DFT results

VO(PO4) (C2/c) was studied in r²SCAN shifted to the HSE06 gap, where its refractive index extrapolated to infinite wavelength equals 2.50, its ε∞ equals 6.23, its real refractive index (589 nm) equals 2.86, its birefringence in the long-wavelength limit equals 0.554, its optical anisotropy Δn (589 nm) equals 0.742 and its absorption threshold for vertical transitions at α = 1 μm⁻¹ equals 2.65 eV. Within r²SCAN, Na2GdF6 (P321) is found to have a Bader volume averaged over Na sites of 8.2 Å³, a Bader volume averaged over Gd sites of 13.1 Å³ and a Bader volume averaged over F sites of 13.9 Å³. Within r²SCAN, Pd3Zn5 (Cmmm) is found to have a compression modulus of 141 GPa. Within r²SCAN, TiNb2Ir (P42/mmc) is found to have a plasma energy ħω_p of 3.92 eV, a square root of the mean-square Fermi velocity of 4.16 ×10⁵ m/s, a product of resistivity and mean free path of 14.4 ×10⁻¹⁶ Ω m², a minimum plasma frequency of 3.68 eV, a plasma frequency along the direction where it is highest of 4.35 eV and a resistivity–mean free path product along the best axis of 11.9 ×10⁻¹⁶ Ω m². ordered MnGa0.5Al0.5 (Pmmm) was studied in r²SCAN, where its elastic tensor component C11 equals 212 GPa, its elastic tensor component C12 equals 73.5 GPa, its elastic tensor component C13 equals 34.0 GPa, its elastic tensor component C22 equals 132 GPa, its elastic tensor component C23 equals 73.8 GPa and its elastic tensor component C33 equals 213 GPa. Within r²SCAN+rVV10, Sr5SnSe6 (C2/m) is found to have an electron effective mass along an axis tilted 7 degrees from [10−1] of 0.42 m_e and a me* perpendicular to that axis of 0.41 m_e. La2Te (Cmcm) was studied in r²SCAN+rVV10, where its ΔEf equals -1.20 eV per atom. Within r²SCAN+rVV10, Na2PbBr4 (Cmmm) is found to have a Pb 6s electron count per atom (filled states) of 2.0, an occupied Pb 6s band centre relative to the VBM of -6.33 eV, a Pb 6p electron count per atom (filled states) of 1.4, a Br 4p electron count per atom (filled states) of 5.5 and an occupied Br 4p band centre relative to the VBM of -1.75 eV. SrIr2GeSi (P4/nmm) was studied in HSE, where its calculated band-gap energy equals 0.00 eV. Within r²SCAN+rVV10, CaSc2Te4 (Imma) is found to have a compression modulus of 42 GPa. Within r²SCAN, MnAl2 (Pnma) is found to have a Vzz at the Mn nucleus of -1.83 ×10²¹ V/m², an electric field gradient asymmetry η at the manganese nucleus of 0.14, a magnitude of CQ(Mn) of 14.6 MHz and a highest nuclear quadrupole resonance frequency of manganese of 4.36 MHz. Fr2UO2S2 (C2/m) was studied in r²SCAN shifted to the HSE06 gap + SOC, where its calculated optical absorption onset relative to Eg equals 0.22 eV, its absorption threshold for vertical transitions at α = 10 μm⁻¹ equals 2.78 eV, its direct contribution to the absorption coefficient at 589 nm equals 0.00 per μm and its ideal solar cell efficiency for a 0.5 μm thick absorber with direct absorption only equals 11.6 %. Within r²SCAN+rVV10, C15H14BrNO3 (P-1) is found to have a conduction-band effective mass 9° off the bc-plane normal of 3.8 m_e and a me* at 8° from c of 8.2 m_e. Within r²SCAN, Sc2Mg2Tc (I4/mmm) is found to have a Sc 3d electron count per atom (filled states) of 1.9, an occupied Sc 3d band center relative to the Fermi level of -1.33 eV, a Tc 4d electron count per atom (filled states) of 6.5 and an occupied Tc 4d band center relative to the Fermi level of -1.38 eV. K2TiI2Br4 (C2/m) was studied in r²SCAN+rVV10, where its Vzz at the K nucleus equals 0.22 ×10²¹ V/m², its electric field gradient asymmetry η at the potassium nucleus equals 0.39, its magnitude of CQ(K) equals 0.325 MHz, its highest nuclear quadrupole resonance frequency of potassium equals 0.167 MHz, its Vzz at the Ti nucleus equals 2.07 ×10²¹ V/m² and its electric field gradient asymmetry η at the titanium nucleus equals 0.05. Within r²SCAN+U, PaMo5O16 (P2) is found to have a hull distance of 0.0 meV/atom, a crystallographic density Dx of 5.43 g cm⁻³ and a ΔEf with SOC of -2.285 eV per atom.